{"formula": "half-Heusler TiRhSb", "sg": "No. 216", "xc": "the RPA on a second structure type (on r2SCAN's orbitals)", "RPA total energy of the ZrBeSi-type polymorph relative to this structure [meV per atom]": 242, "abs(ΔE_RPA) vs. the ZrBeSi-type phase [meV per atom]": 242}
{"formula": "half-Heusler YNiBi", "xc": "the RPA on a second structure type (on r2SCAN's orbitals)", "RPA total energy of the ZrBeSi-type polymorph relative to this structure [meV per atom]": 187}